Computed values

DFT (r2SCAN) predicts that Cd2 Li1 [I4/mmm] has a magnetic moment of 0.00 μB per atom. DFT (r2SCAN) gives Ca1 Eu3 Mg1 Te5 [R3m] (remark: the magnetic order is undecided) a magnetic moment of 2.10 μB per atom. r2SCAN+rVV10 predicts that Cl6 Ni2 Pd1 [P21/m] has a magnetic moment of 0.00 μB per atom. r2SCAN+rVV10 gives B1 S1 W1 [P-3m1] a magnetic moment of 0.00 μB per atom. r2SCAN+rVV10 predicts that Pt3 Sb4 Th3 [P3m1] has a magnetic moment of 0.00 μB per atom. DFT (PBE) gives molybdenum borosilicide T2 phase a magnetic moment of 0.00 μB per atom. DFT (PBE) predicts that Ge2 Lu1 Mn2 [I4/mmm] has a magnetic moment of 0.00 μB per atom. r2SCAN+rVV10 gives TaNb2MoS8 [Cm] a magnetic moment of 0.08 μB per atom. DFT (PBE) gives Dy1 In1 Pd1 Pt1 [R-3m] (remark: 4f moments left out) a magnetic moment of 0.00 μB per atom. DFT (r2SCAN) gives Co2 F6 Li1 [P42/mnm] (remark: the magnetic order is undecided) a magnetic moment of 0.78 μB per atom. DFT (r2SCAN) predicts that ordered Ba2.5Sr0.5O5C [Pmc21] has a magnetic moment of 0.00 μB per atom. r2SCAN+U predicts that Cr1 Ga1 O3 [P21/m] has a magnetic moment of 0.00 μB per atom. DFT (PBE) gives K1 Mn3 O6 [Cmcm] a magnetic moment of 0.80 μB per atom. HSEsol predicts that CuB2PS6 [C2] has a magnetic moment of 0.00 μB per atom. DFT (r2SCAN) gives Ca2 Ge2 O7 Sr1 [I4/mmm] a magnetic moment of 0.00 μB per atom. DFT (PBE) predicts that BeIn2Te4 [I-42m] has a magnetic moment of 0.00 μB per atom.